formula	symmetry	system	functional	remark	result	measured
monoclinic SnGeCSi2	Cm	-	LDA	doubtful: it includes the strain energy of another functional's geometry	formation enthalpy 0.38 eV per atom	-
cubic double perovskite strontium aluminum tantalate	-	V_Sr^{0}, 40-atom supercell, elemental reference states	PET-OMat-S (machine-learned potential)	-	defect formation enthalpy ΔH_f 7.85 eV	-
ZrNBr	Pmmn	sheet, 3 layers	HSE06@PBE	-	E_vac − E_CBM 3.92 eV	-
rhombohedral Zn3MgO4	R3m	(11-20)-oriented surface, 6.4 Å slab	HSEsol	-	E_vac − E_CBM 3.55 eV	-
InGaNSb	P3m1	-	PET-OMat-S (machine-learned potential)	-	formation enthalpy 0.12 eV per atom	-
trigonal ZnMnS2	P3m1	(11-20)-oriented surface, 5.8 Å slab	r²SCAN	not the ground state	mean nearest-neighbour distance 2.305 Å; film thickness (nucleus to nucleus) 4.155 Å; minimum interatomic distance 2.243 Å	-
tetragonal zirconium(IV) nitride (Zr3N4)	I41/amd	Cu_i^{0}, 28-site supercell, μ_N at the N-rich limit	LDA	doubtful: it includes the strain energy of another functional's geometry	defect formation enthalpy ΔH_f 1.62 eV	-
rutile-type silica	-	Ge_Si, 1/8 substitution	PBEsol	-	a-axis lattice constant 4.224 Å; cell parameter along the c axis 2.709 Å; average nearest-neighbor distance at the 6-coordinate dopant site 1.861 Å; relative change in volume per atom 2.408 %	-
trirutile cobalt tantalate	-	-	r²SCAN	-	a-axis lattice constant 4.749 Å; cell parameter along the c axis 9.136 Å; crystallographic density D_x 8.330 g/cc; mean nearest-neighbour distance 1.993 Å; minimum interatomic distance 1.974 Å	a = 4.73, c = 9.16 Å (trirutile)
WMo3N4	P-3m1	neutral Mo vacancy (site 1 of 2), 32-atom cell	PBE	-	DOS within ~0.4 eV of E_F 0.391 states/eV per atom	-
tetragonal Al5CuNbTi	P4/mmm	Ta_Nb, 1/4 substitution	PBEsol	-	DOS within ~0.4 eV of E_F 0.698 states/eV per atom	-
orthorhombic Al2InSbAs2	Imm2	(100)-oriented surface, 6.3 Å slab	r²SCAN	-	E_vac − E_CBM 4.78 eV	-